## WRe2 (space group Fmmm)
r2SCAN results
near-Fermi-level density of states (DOS, window half-width ≈ 0.2 eV): 0.797 states/eV per atom
average band velocity magnitude at EF: 7.461 10⁵ m/s

## BaNi2AsSb (space group I4mm), +1.5% uniaxial strain along [001]
r2SCAN results
near-Fermi-level density of states (DOS, window half-width ≈ 0.2 eV): 0.667 states/eV per atom

## SrHfTe6, two-dimensional structure
r2SCAN results
near-Fermi-level density of states (DOS, window half-width ≈ 0.2 eV): 0.334 states/eV per atom

## HfTiNbN3 (space group I4mm)
PBEsol results
near-Fermi-level density of states (DOS, window half-width ≈ 0.2 eV): 0.381 states/eV per atom